DFT results

A Ga atom (neighbours O at 1.80, 1.81, 1.82 and 1.96 Å; nearest metal Ga at 3.02 Å; 2.63 Å from the defect) at interstitial H (charge +1; as a hydroxyl; nearest metals Zn at 2.4 Å, In at 2.6 Å, Ga at 2.6 Å, In at 2.8 Å and In at 3.1 Å) in a-InGaZnO (In:Ga:Zn = 5:1:3) was studied in r²SCAN (remark: not checked against measurements; a learned potential made the glass; without the cell's charged background, about 0.2 eV higher per unit of positive charge; with the core hole its sign may differ), where its initial-state Ga 1s binding-energy shift (relative to its element's mean in the defect-free film) equals 0.04 eV and its initial-state Ga 1s binding-energy shift (relative to the same atom without the defect) equals 0.32 eV.